Simulation summary

| Compound | Symmetry | Method | ΔE$_{f}$ [eV/atom] |
|---|---|---|---|
| Cl6 Rb2 Si1 | Fm$\bar{3}$m, cubic | MS2 | -1.66 |